Simulation summary

Sc2SiS (space group R-3m), (10-14) surface by r2SCAN → specific surface energy 0.77 J m⁻²
monoclinic calcium nitride Ca₈N₅(110) surface (space group C2/m) by r2SCAN → specific surface energy 0.69 J m⁻²
Ta3Pt4 (space group I4/mmm), (110) surface by r2SCAN → specific surface energy 2.00 J m⁻²
rhombohedral Ca₃Al₂O₆ (tricalcium aluminate) (space group R3c), (101̄4) slab by r2SCAN (remark: may be polar) → specific surface energy 1.65 J m⁻²
tetragonal uranium nickel arsenide UNiAs₂(101) surface (space group P4/nmm) by r2SCAN → specific surface energy 1.11 J m⁻²
V2GaN (space group P63/mmc), (10-10) surface by r2SCAN → specific surface energy 1.56 J m⁻²
orthorhombic zirconium manganese silicide ZrMnSi₂(100) surface (space group Immm) by PBEsol → specific surface energy 2.29 J m⁻²
Cu2MgSnTe4 (space group I-42m), (001) surface by r2SCAN+rVV10 → specific surface energy 0.41 J m⁻²
monoclinic SnSi₂O₆(100) surface (space group C2/c) by r2SCAN → specific surface energy 1.05 J m⁻²
tetragonal Nb₅SiB₂(100) surface (space group I4/mcm) by r2SCAN → specific surface energy 3.04 J m⁻²
tetragonal tungsten aluminum boride W₂AlB₂(110) surface (space group P4/mbm) by r2SCAN → specific surface energy 2.73 J m⁻²
Y4MgCu (space group F-43m), (311) surface by r2SCAN → specific surface energy 1.07 J m⁻²
defect chalcopyrite CdGa2Te4 (space group I-4), (100) surface by r2SCAN → specific surface energy 0.39 J m⁻²
C15b Cu₅Zr(111) surface by r2SCAN → specific surface energy 1.75 J m⁻²
trigonal nickel vanadium oxide Ni₄V₂O₉(101̄3) surface (space group P3̄c1) by r2SCAN+U (remark: may be polar) → specific surface energy 1.24 J m⁻²
orthorhombic intermetallic SrIrIn₂(001) surface (space group Cmcm) by r2SCAN → specific surface energy 0.93 J m⁻²
K3BrCl2 (space group P-3m1), (10-11) surface by r2SCAN+rVV10 → specific surface energy 0.30 J m⁻²
CuMg2InSe4 (space group Cm), (001) surface by r2SCAN+rVV10 → specific surface energy 0.54 J m⁻²
orthorhombic intermetallic CaAg₁₀Zn₂(010) surface (space group Fmmm) by r2SCAN → specific surface energy 0.97 J m⁻²
rhombohedral intermetallic Zr₂RhAl₃(0001) surface (space group R3̄m) by r2SCAN → specific surface energy 2.05 J m⁻²
orthorhombic strontium zinc sulfide Sr₂ZnS₃(111) surface (space group Pnma) by r2SCAN+rVV10 → specific surface energy 0.79 J m⁻²
Ag2CdSiTe4 (space group I-42m), (001) surface by r2SCAN+rVV10 → specific surface energy 0.33 J m⁻²
monoclinic BeZnGe₂N₄(210) surface (space group Pc) by r2SCAN → specific surface energy 1.92 J m⁻²
monoclinic Au₂TeS₂(110) surface (space group C2/m) by r2SCAN+rVV10 → specific surface energy 0.06 J m⁻²
orthorhombic scandium iridium oxide Sc₃IrO(132) surface (space group Cmcm) by r2SCAN → specific surface energy 1.41 J m⁻²
α-LaI₃O₉(100) surface by r2SCAN → specific surface energy 0.43 J m⁻²
tetragonal zinc aluminum sulfide Zn₅Al₂S₈(001) surface (space group I4̄m2) by r2SCAN+rVV10 → specific surface energy 0.83 J m⁻²
rhombohedral bismuth indium selenide Bi₃In₃Se₈(112̄0) surface (space group R3̄m) by r2SCAN+rVV10 → specific surface energy 0.35 J m⁻²
cubic intermetallic TaV₃(110) surface (space group Fm3̄m) by PBEsol → specific surface energy 2.61 J m⁻²
trigonal BaGeTeO₆(112̄2) surface (space group P312) by r2SCAN → specific surface energy 0.88 J m⁻²
monoclinic intermetallic Fe₂Pd₅(010) surface (space group C2/c) by r2SCAN → specific surface energy 1.58 J m⁻²
tetragonal sodium zinc indium telluride NaZn₂InTe₄(110) surface (space group I4̄2m) by r2SCAN+rVV10 → specific surface energy 0.35 J m⁻²